First-principles data

Task: estimate the HSE result for ZnAuPd (I4mm, No. 107).
Answer: calculated VBM–CBM gap 0.0 eV

Task: estimate the MACE-MPA-0 (machine-learned potential) result for Ba4Ca2HfO8 (I4/mmm).
Answer: volume per atom 20 Å3/atom

Q: What does GGA-PBEsol give for Hg₂MgSSe₂ (P3m1, No. 156)?
A: The volume per atom is 21 Å3/atom.

Task: estimate the r²SCAN result for CuPtMo (P6̄m2, No. 187).
Answer: ρ_calc 13.96 g/cm^3, mean nearest-neighbour (NN) spacing 2.533 Å, unit-cell edge length a 4.294 Å, unit cell dimension c 2.642 Å and ⟨dNN⟩ (Mo site, 14-fold coordination) 2.785 Å

Task: estimate the PET-OMAD-S (machine-learned potential) result for Ruddlesden-Popper SnBa₂O₄ (uniaxial strain ∥ [001]: -0.5%).
Answer: energy difference ΔE with respect to the unstrained lattice 0.216 meV/atom and σ_uniaxial (tensile > 0) -0.823 GPa

Q: What does HSE12s give for KLiBe2P2 (P-3m1)?
A: The calculated lowest direct band-gap energy E_dir is 2.514 eV.

Q: What does LDA give for Zn₂Mg₂CdS₂Te₃ (Cm, No. 8) (remark: doubtful: it includes the strain energy of another functional's geometry)?
A: The E_form is -0.7 eV per atom.

Task: estimate the HSE result for Li2B2STe2Se (C2).
Answer: calculated VBM–CBM gap 2.3 eV

Q: What does DD-r2SCANH give for TlHCl (I4/mmm, No. 139)?
A: The calculated lowest direct band-gap energy E_dir is 5.696 eV.

Task: estimate the GGA-PBEsol result for Gd2BiO2 (I4/mmm) (-1% biaxial strain in the (001) plane).
Answer: volume per atom 20 Å3/atom

Task: estimate the LDA result for Al2BP2As (P3m1).
Answer: polycrystalline transverse sound velocity 4.256 km s⁻¹ and elastic Debye temperature θD 538.0 K

Task: estimate the LDA result for Al₂BPAs₂ (P3m1, No. 156) ((0001)-plane biaxial strain: -0.5%).
Answer: energy difference ΔE with respect to the unstrained lattice 0.525 meV/atom and average in-plane stress (tensile positive) -0.887 GPa